First-principles data

At the DFT-r2SCAN level, Mn_Al substitution at the Σ5 (210)[001] STGB in Cu3Au-type Al3Sc (0.89 solute atoms per nm²) shows a shortest Mn–Al interatomic distance of 2.47 Å, a shortest Mn–Sc interatomic distance of 3.07 Å, an additional expansion perpendicular to the boundary plane vs. the clean boundary of -0.05 Å and a moment on the Mn solute atom of 3.30 μB.